Computed values

| compound | symmetry | case | method | remark | surface energy [J/m²] |
|---|---|---|---|---|---|
| ZrIrAs | Imm2 | (100) surface, 6.2 Å film | vdW-DF-cx | doubtful: it includes the strain energy of another functional's geometry | 2.0 |
| Zr<sub>3</sub>In<sub>2</sub>Al intermetallic | #123 | (110) surface plane, 4.4 Å slab | DFT-LDA | doubtful: it includes the strain energy of another functional's geometry | 1.7 |
| Ru<sub>3</sub>GeSi<sub>2</sub> | #123 | (110) surface plane, 8.3 Å slab | DFT-LDA | doubtful: it includes the strain energy of another functional's geometry | 1.9 |
| zinc titanium oxide (ZnTiO<sub>3</sub>) | #2 | (010) surface plane, 9.7 Å slab | HSE06 hybrid DFT | - | 0.6 |
| Sc6Zn5Si | Cmmm | (010) surface, 7.0 Å film | HSE06 hybrid DFT | doubtful: it includes the strain energy of another functional's geometry | 1.4 |
| ordered ZnS<sub>0.25</sub>Se<sub>0.75</sub> | #8 | (010) surface plane, 9.8 Å slab | DFT (PBEsol) | - | 0.4 |
| NaCl-type SrS | - | (110) surface plane, 10.6 Å slab | r2SCAN meta-GGA | - | 0.9 |
| NbRuP | Pnma | (001) surface, 10.7 Å film | HSE06 hybrid DFT | doubtful: it includes the strain energy of another functional's geometry | 3.0 |
| barium oxide (Ba<sub>2</sub>O) | #129 | (100) surface plane, 12.6 Å slab | r2SCAN+SOC | - | 0.3 |
| ordered Rb<sub>0.8</sub>K<sub>0.2</sub>F | #87 | (001) surface plane, 11.1 Å slab | HISS | doubtful: it includes the strain energy of another functional's geometry | 0.2 |
| GeTe<sub>2</sub> | #15 | (001) surface plane, 14.4 Å slab | AM05 | doubtful: it includes the strain energy of another functional's geometry | 0.3 |
| RbSbS<sub>2</sub> | #2 | (010) surface plane, 9.2 Å slab | TM | doubtful: it includes the strain energy of another functional's geometry | 0.3 |